At the PBE level, a (11-20) slab of K4ZnP2 in R-3m, No. 166 (8.5 Å thick film) shows a conduction band minimum below the vacuum level of 2.50 eV.

At the HSE03 level, a (111) slab of diamond (carbon) (hydrogen-terminated film, 4.1 Å thick) shows a conduction band minimum below the vacuum level of 0.89 eV.

At the LAK level, a sheet of WMoSe4 shows a conduction band minimum below the vacuum level of 3.62 eV.

At the r2SCAN level, the (110) surface of Sc2GaN3 in I4/mmm (8.8 Å film) shows a conduction band minimum below the vacuum level of 2.50 eV.

According to AM05, a (100) slab of ordered Sc0.75In0.25N in I4/mmm, No. 139 (4.5 Å thick film) has a conduction band minimum below the vacuum level of 2.23 eV.

According to PBE+D3(BJ), a sheet of Ta2Se5 in Pmmn (1 layer) has a conduction band minimum below the vacuum level of 5.32 eV.

At the SCAN level, a sheet of ordered W0.5Mo0.5Te2 in C2/m, No. 12 (layer number N = 1) shows a conduction band minimum below the vacuum level of 3.66 eV.

At the PBE level, a neutral Se vacancy (VSe) (next to 2 Bi and 1 Sb) in a sheet of BiSbSe2Te (20 atoms per supercell) shows a conduction band minimum below the vacuum level of 4.58 eV.